Simulation summary

Crystal; Symmetry; Functional; Result; expt.
CsCl-type TbMg; -; r²SCAN; N_5d(EF) of Tb in states/(eV·Tb atom) 1.89; -
CaRh2O6; P-31m, No. 162; r²SCAN; "K/μ 2.31; longitudinal wave velocity 5.86 km s⁻¹; transverse elastic wave velocity vt 3.07 km s⁻¹; vm 3.43 km s⁻¹; Debye temperature 439 K; theoretical minimum κL 1.2 W/(m K)"; -
C13H11FeNO; P-1, No. 2; r2SCAN+rVV10 shifted to the HSE06 gap; "direct absorption onset at α = 1 μm⁻¹ 4.21 eV; computed absorption edge offset above Eg 0.01 eV; direct absorption onset at α = 10 μm⁻¹ 4.29 eV; α_direct at λ = 589 nm 0.00 per μm; maximum theoretical PV efficiency for a 0.5-micrometer-thick absorber (direct absorption only) 0.0 %"; -
Sr2MgAl2; Immm; r²SCAN; "μ_0M_s 0.021 T; spin polarization P at the Fermi energy 4 %"; -
CsS2O4; P21/c, No. 14; HSE06; computed electronic band gap 3.80 eV; -
CsBePaS4; P21/m, No. 11; r2SCAN+rVV10; "hole effective mass along b 0.24 m0; effective hole mass parallel to a 1.4 m0"; -
MgO; Ibam; r²SCAN; ΔEf -2.88 eV/atom; MgO (fcc, Fm-3m): formation enthalpy = -3.1188 eV/atom (298 K)
La4ScGa5; P4/mmm, No. 123; r²SCAN; "N_5d(EF) of La in states/(eV·La atom) 0.53; N_4f(EF) of La in states/(eV·La atom) 0.075; N_3d(EF) of Sc in states/(eV·Sc atom) 0.50; N_4s(EF) of Ga in states/(eV·Ga atom) 0.039; N_4p(EF) of Ga in states/(eV·Ga atom) 0.25"; -
Y2Pt4AgGa3; P-4m2; r²SCAN; D(EF) 0.42 per eV per atom; -
Ca3Ir2As3; Cmcm; r²SCAN; D(EF) 0.46 per eV per atom; -
In2SnSbTe4; P2/m, No. 10; r2SCAN+rVV10; "Vzz at the Sb nucleus -1.21 ×10²¹ V/m²; asymmetry parameter η of the Sb EFG tensor 0.33; Sb NQCC (absolute value) 15.9 MHz; highest Sb NQR frequency 4.68 MHz"; -
CsRb3Ag2As2; Pm, No. 6; r2SCAN+rVV10; "Vzz at the Cs nucleus -7.24 ×10²¹ V/m²; asymmetry parameter η of the Cs EFG tensor 0.16; Cs NQCC (absolute value) 0.601 MHz; highest Cs NQR frequency 0.128 MHz; Vzz at the Ag nucleus -20.9 ×10²¹ V/m²; asymmetry parameter η of the Ag EFG tensor 0.12"; -